Calculated properties

When ScNi4Co (space group F-43m) is calculated with PBEsol, the DOS near EF (about ±0.2 eV) is 1.591 states/eV per atom, the spin polarization around the Fermi energy is -60.23 % and the maximum site-projected spin moment is 1.727 Bohr magnetons.
When Ni3VSe4 (space group #111) (+2% biaxial strain in the (001) plane, other dimensions held) is calculated with PBEsol, the DOS near EF (about ±0.2 eV) is 1.031 states/eV per atom, the E_strain is 4.569 meV atom⁻¹ and the mean biaxial stress (tension positive) is 1.850 GPa.
We ran PBEsol+SOC on Cu2NiFe (space group #99) and found that its DOS near EF (about ±0.2 eV) is 0.692 states/eV per atom, its maximum site-projected spin moment is 2.483 Bohr magnetons and its max. abs. orbital moment on a single atom is 0.061 Bohr magnetons.
We ran r2SCAN+rVV10 on MoTa2S4Te2 (space group #156) and found that its DOS near EF (about ±0.2 eV) is 0.700 states/eV per atom.